a-Al₀.₄₆Lu₀.₃₈Hf₀.₁₆O₁.₅₈ by r2SCAN+rVV10 (remark: a learned potential made the glass; this method failed its lab check; its conductivities tend to be low) -> AF thermal conductivity at 300 K 0.744 W m-1 K-1, thermal diffusivity κ/(ρc) at 300 K 0.313 mm²/s
a-Zr₀.₇₆La₀.₂₄O₁.₈₈ by r2SCAN+rVV10 (remark: a learned potential made the glass; this method failed its lab check; its conductivities tend to be low) -> AF thermal conductivity at 300 K 0.913 W m-1 K-1, thermal diffusivity κ/(ρc) at 300 K 0.379 mm²/s
a-Si₀.₅K₀.₃P₀.₂O₁.₆₅ by r2SCAN+rVV10 (remark: a learned potential made the glass; this method failed its lab check; its conductivities tend to be low) -> AF thermal conductivity at 300 K 0.527 W m-1 K-1, thermal diffusivity κ/(ρc) at 300 K 0.310 mm²/s
a-Se₀.₃₆Ge₀.₃₅Te₀.₂₉ by r2SCAN+rVV10 (remark: a learned potential made the glass; this method failed its lab check; its conductivities tend to be low) -> AF thermal conductivity at 300 K 0.143 W m-1 K-1, thermal diffusivity κ/(ρc) at 300 K 0.112 mm²/s